Calculated properties

BEEF-vdW predicts that the neutral hafnium vacancy (next to 6 N) in Nb4Hf2CN5 [P3m1, #156] (periodic cell with 48 atoms) has a D(E) averaged from about 0.4 eV below to about 0.4 eV above E_F of 0.260 states/eV per atom.

GGA-PBEsol gives a substitutional calcium impurity at the magnesium site in RhMgSb [F-43m, #216] (substitution level 1/8) a D(E) averaged from about 0.4 eV below to about 0.4 eV above E_F of 0.598 states/eV per atom.

GGA-PBEsol gives Bi2CoY6 [P-62m, #189] a D(E) averaged from about 0.4 eV below to about 0.4 eV above E_F of 1.172 states/eV per atom.

HSEsol predicts that Ta2Zr4C5 [C2/m, #12] has a D(E) averaged from about 0.4 eV below to about 0.4 eV above E_F of 0.233 states/eV per atom.

GGA-PBEsol predicts that a substitutional lithium impurity at the nickel site (site 2 of 2) in Ni4CoFe5 [P4/mmm, #123] (dopant: Li, 25%) has a D(E) averaged from about 0.4 eV below to about 0.4 eV above E_F of 1.028 states/eV per atom, a spin polarization near E_F of -26.60 %, a total spin moment per cell of 15.53 Bohr magnetons and a largest atomic spin magnetic moment of 2.584 Bohr magnetons.

r²SCAN gives a substitutional gallium impurity at the cobalt site in Heusler SnCo2Mn (dopant: Ga, 12.5%) a D(E) averaged from about 0.4 eV below to about 0.4 eV above E_F of 0.375 states/eV per atom, a spin polarization near E_F of 7.13 %, a total spin moment per cell of 22.37 Bohr magnetons and a largest atomic spin magnetic moment of 3.603 Bohr magnetons.

r2SCAN+SOC predicts that In4Au3 [I-43d, #220] (remark: doubtful) has a D(E) averaged from about 0.4 eV below to about 0.4 eV above E_F of 0.287 states/eV per atom.

GGA-PBEsol predicts that the neutral oxygen vacancy (next to 2 Ru) in BiRu2Ba3O9 [P-3m1, #164] (periodic cell with 30 atoms) has a D(E) averaged from about 0.4 eV below to about 0.4 eV above E_F of 0.604 states/eV per atom.

rev-vdW-DF2 gives Hf3SSe3Te2 [Cm, #8] a D(E) averaged from about 0.4 eV below to about 0.4 eV above E_F of 0.178 states/eV per atom.

optB88-vdW gives the neutral copper vacancy (next to 3 Au and 9 Cu) in Cu5Au [P-62m, #189] (periodic cell with 36 atoms) a D(E) averaged from about 0.4 eV below to about 0.4 eV above E_F of 0.298 states/eV per atom.

LDA gives La substituting for Ca (next to 8 Ag) in Ca3Ag2Ga [P4/mmm] (8.33% La) (remark: doubtful) a D(E) averaged from about 0.4 eV below to about 0.4 eV above E_F of 0.650 states/eV per atom.

optPBE-vdW gives Au5Ti3 [P4/mmm, #123] a D(E) averaged from about 0.4 eV below to about 0.4 eV above E_F of 0.923 states/eV per atom, a spin polarization near E_F of 15.36 % and a largest atomic spin magnetic moment of 0.384 Bohr magnetons.

r2SCAN-L predicts that Cr3Sr4O10 [I4/mmm, #139] (remark: not the ground state) has a D(E) averaged from about 0.4 eV below to about 0.4 eV above E_F of 0.459 states/eV per atom, a spin polarization near E_F of 99.63 % and a largest atomic spin magnetic moment of 1.923 Bohr magnetons.

r2SCAN+rVV10 predicts that a substitutional titanium impurity at the tungsten site (site 2 of 7) in Cr3W13 [Amm2, #38] (substitution level 1/26) has a D(E) averaged from about 0.4 eV below to about 0.4 eV above E_F of 0.463 states/eV per atom.

MGGAC gives Ge substituting for Bi (next to 6 Hf) in Hf3TiBi2P2 [P3m1] (1 in 8) a D(E) averaged from about 0.4 eV below to about 0.4 eV above E_F of 0.387 states/eV per atom.

TASK predicts that Ti substituting for Sc in Sc2Co3Ga [R-3m] (1 in 8) (remark: doubtful: a missing or small moment may come from starting with too little spin, or none) has a D(E) averaged from about 0.4 eV below to about 0.4 eV above E_F of 1.141 states/eV per atom.